Calculated properties

With PET-OMat-S (machine-learned potential), we obtain for TiCrRu2Ir4 (P4/mmm) an elastic modulus C44 of 222.9 GPa, a Γ-point frequency of the computational cell's topmost phonon branch of 245.2 cm⁻¹, a mixing enthalpy with respect to P4/mmm TiCrIr6 and P4/mmm TiCrRu6 of -33.44 meV per atom, an isotropic Poisson ratio (VRH) of 0.245, a polycrystalline P-wave velocity of 5.626 km s⁻¹ and a transverse sound velocity vt of the polycrystalline aggregate of 3.269 km s⁻¹.